Simulation summary

PBEsol gives Ga1 Mn2 N1 Ni1 (#123) a crystal density of 7.950 g/cm³, an average nearest-neighbor distance of 2.021 Å, a cell parameter a of 3.714 Å, a unit cell dimension c of 3.821 Å and a mean distance d_avg of the 2 nearest atoms from the Ni site of 1.911 Å. r²SCAN gives B1 Co2 Fe1 (#62) a cell parameter a of 5.263 Å, a b-axis length of 6.516 Å, a unit cell dimension c of 4.441 Å, a crystal density of 8.048 g/cm³, an average nearest-neighbor distance of 2.055 Å and a minimum distance from Fe to its nearest neighbors of 2.140 Å. r2SCAN+SOC predicts that Lu3 O1 (#193) (+1.6% (10-10) biaxial strain) has an atomic volume of 22 Å³ per atom. GLLB-SC predicts that ZnS (P63mc) has a calculated lowest direct band-gap energy E_dir of 3.666 eV. Experimentally, ZnS (cubic, F-43m) has a band gap of 3.68 eV (298 K). HSEsol predicts that Be4OsGe (F-43m) (on the lattice of Be4FeGe) has a calculated VBM–CBM gap of 0.0 eV. r²SCAN gives C3 Hf3 N1 Ti1 (#38) a crystal density of 11.24 g/cm³, an average nearest-neighbor distance of 2.245 Å, a cell parameter a of 3.206 Å, a b-axis length of 6.403 Å, a unit cell dimension c of 9.113 Å and a mean distance d_avg of the 6 nearest atoms from the Ti site of 2.242 Å. HSE06 gives Au3 Mn2 Ni3 (#47) (remark: doubtful) a spin polarization P close to the Fermi level of -15.84 %. r2SCAN+rVV10 gives SbBSe (R-3m) a calculated VBM–CBM gap of 0.0 eV. PBEsol+DMFT predicts that C18H12CuS12 (#2) has a maximum long-time d-shell magnetic moment in the paramagnetic phase of 0.124 μ_B and a largest instantaneous d-electron local moment of 0.454 μ_B. r²SCAN gives TaCoNiAl5 (Pmm2) a crystal density of 6.519 g/cm³, an average nearest-neighbor distance of 2.564 Å, a cell parameter a of 3.599 Å, a b-axis length of 3.795 Å, a unit cell dimension c of 8.083 Å and a mean distance d_avg of the 12 nearest atoms from the Co site of 2.642 Å. r²SCAN gives Mn1 Ni5 (#189) (-2.25% biaxial strain in (0001), no Poisson relaxation) a near-Fermi-level density of states (DOS, window half-width ≈ 0.2 eV) of 0.924 states/eV per atom, a spin polarization P close to the Fermi level of -67.77 % and a largest on-site spin moment of 3.480 μ_B. LDA gives Al5 Re2 Ta1 Ti1 (#8) a near-Fermi-level density of states (DOS, window half-width ≈ 0.2 eV) of 0.529 states/eV per atom. MVS gives As5 Ga6 P1 (#5) (uniaxial strain ∥ [100]: +2%) a hole conductivity effective mass (directional harmonic mean) of 0.218 m0. BEEF-vdW predicts that As1 Si1 Te2 Ti2 (#115) has a compression modulus of 41 GPa. r2SCAN+rVV10 predicts that Ag1 Al4 Co3 (#156) has a C13 of 74.65 GPa, a C33 of 229.4 GPa, a C44 of 44.58 GPa, a largest on-site spin moment of 1.839 μ_B, an isotropic Poisson ratio (VRH) of 0.345 and a longitudinal sound speed in the polycrystalline material of 5.597 km s⁻¹. GFN1-xTB (tight binding) gives Al2 Ga2 P3 Sb1 (#160) a lowest ω_opt(Γ) (< 0 if imaginary) of 27.61 cm-1. LDA predicts that Pb2 Se1 Te3 Zn2 (#115) has an atomic volume of 32 Å³ per atom. PBEsol gives ordered V3W0.5Mo0.5 (#123) a near-Fermi-level density of states (DOS, window half-width ≈ 0.2 eV) of 1.403 states/eV per atom. MS0 predicts that Br3 Fe2 N3 P2 (#1) has a largest on-site spin moment of 3.389 μ_B. r²SCAN gives NiMo7 (P4/mmm) a near-Fermi-level density of states (DOS, window half-width ≈ 0.2 eV) of 0.774 states/eV per atom. PBEsol gives Au2 Ni5 Sn1 (#139) a near-Fermi-level density of states (DOS, window half-width ≈ 0.2 eV) of 0.943 states/eV per atom, a G_Hill of 58.55 GPa, a Hill-averaged Young's modulus of 159.6 GPa, a C11 of 264.7 GPa, a C12 of 138.1 GPa and a C13 of 179.7 GPa. PBEsol predicts that Ag2 Al9 Cu1 (#12) has an average distance from the Al site to its first coordination shell of 2.814 Å. mBEEF gives Co3 Ge2 Si2 Zr1 (#6) (remark: doubtful: it includes the strain energy of another functional's geometry) an enthalpy of formation of -0.3 eV/atom. HSE06 gives Ag4 Au3 In3 Pd2 (#156) a calculated VBM–CBM gap of 0.0 eV.